When the (110) facet of BaHg [Pm-3m] (8.7 Å thin film) is calculated with MACE-MPA-0 (machine-learned potential), the surface formation energy is 0.33 J m-2.

When the (010) facet of MgZn2O3 [Imm2] (9.8 Å thin film) is calculated with SevenNet-l3i5 (machine-learned potential), the surface formation energy is 0.89 J m-2.

We ran MACE-MPA-0 (machine-learned potential) on the (110) facet of TaReS2Te2 [Imm2] (5.1 Å thin film) and found that its surface formation energy is 0.43 J m-2.

We ran WC on the (110) facet of NiSi [Pmmn] (8.9 Å thin film) (remark: doubtful: it includes the strain energy of another functional's geometry) and found that its surface formation energy is 1.16 J m-2.

When the (100) surface of W2MoSi6 [C2/m] (11.8 Å film) is calculated with LDA (remark: doubtful: it includes the strain energy of another functional's geometry), the surface formation energy is 2.94 J m-2.

When the (001) facet of C49 TiSi2 [Cmcm] (7.1 Å thin film) is calculated with PBE (remark: doubtful: it includes the strain energy of another functional's geometry), the surface formation energy is 1.60 J m-2.

When the (0001) facet of Rh3Si2 [P-3m1] (15.1 Å thin film) is calculated with WC (remark: doubtful: it includes the strain energy of another functional's geometry), the surface formation energy is 1.93 J m-2.

When the (11-20) surface of MgZn4Te5 [R3m] (6.6 Å film) is calculated with PET-OMAD-S (machine-learned potential), the surface formation energy is 0.33 J m-2.

We ran PBEsol on the (110) facet of CaYAsS [P4/mmm] (8.5 Å thin film) and found that its surface formation energy is 0.66 J m-2.

We ran r2SCAN on the (0001) facet of CoNi2 [P-3m1] (12.0 Å thin film) (remark: doubtful: it includes the strain energy of another functional's geometry) and found that its surface formation energy is 1.96 J m-2.

When the (010) surface of InAl2As2Sb [Imm2] (8.5 Å film) is calculated with PBEsol, the surface formation energy is 0.64 J m-2.

We ran r2SCAN on the (11-20) facet of In3AsSb2 [P-3m1] (4.1 Å thin film) (remark: doubtful: it includes the strain energy of another functional's geometry) and found that its surface formation energy is 0.29 J m-2.

We ran LDA on the (0001) facet of Ru3Ga [P6_3/mmc] (10.8 Å thin film) (remark: doubtful: it includes the strain energy of another functional's geometry) and found that its surface formation energy is 2.10 J m-2.

We ran RPBE on the (10-10) facet of TaNb2N3 [R32] (8.8 Å thin film) (remark: doubtful: it includes the strain energy of another functional's geometry) and found that its surface formation energy is 2.72 J m-2.

We ran r2SCAN on the (110) facet of Ti2ZrCN2 [I4mm] (8.7 Å thin film) and found that its surface formation energy is 1.45 J m-2.

When the (110) surface of B2 RuAl [Pm-3m] (4.2 Å film) is calculated with r2SCAN+D3(BJ)+SOC (remark: doubtful: it includes the strain energy of another functional's geometry), the surface formation energy is 2.94 J m-2.

We ran MACE-MPA-0 (machine-learned potential) on the (10-10) surface of delta′-NbN [P63/mmc] (10.2 Å film) and found that its surface formation energy is 1.73 J m-2.

Measurements on SiO2 (amorphous, fused silica) find a mean surface energy of 0.3 J/m² (approximate, solid-vapour). We ran MACE-MPA-0 (machine-learned potential) on the (110) surface of orthorhombic tridymite (SiO2) [C2221] (13.1 Å film) and found that its surface formation energy is 1.70 J m-2.

We ran LDA on the (111) facet of β-PbF2 (6.9 Å thin film) (remark: doubtful: it includes the strain energy of another functional's geometry) and found that its surface formation energy is 0.30 J m-2.

We ran PBE on the (110) facet of α-MoSi2 (4.6 Å thin film) and found that its surface formation energy is 2.10 J m-2.

When the (10-10) surface of PtSb2 [P-3m1] (10.4 Å film) is calculated with optB88-vdW (remark: doubtful: it includes the strain energy of another functional's geometry), the surface formation energy is 0.81 J m-2.

When the (010) facet of InGa2P3 [Imm2] (5.9 Å thin film) is calculated with PBE (remark: doubtful: it includes the strain energy of another functional's geometry), the surface formation energy is 0.73 J m-2.

When the (110) surface of BiNbTe4 [Imma] (5.7 Å film) is calculated with MS2 (remark: doubtful: it includes the strain energy of another functional's geometry), the surface formation energy is 0.24 J m-2.

When the (110) facet of SrCa [P4/mmm] (14.4 Å thin film) is calculated with PBE, the surface formation energy is 0.40 J m-2.